TaTiN2 [I41/amd], Cu diffusing by the vacancy mechanism, ordered compound, not a random alloy, X_N–V_N pair (X = migrating atom) by RPBE on r2SCAN geometries (remark: the same calculation in r2SCAN missed its lab check) → activation energy of diffusion at a fixed vacancy concentration 1.93 eV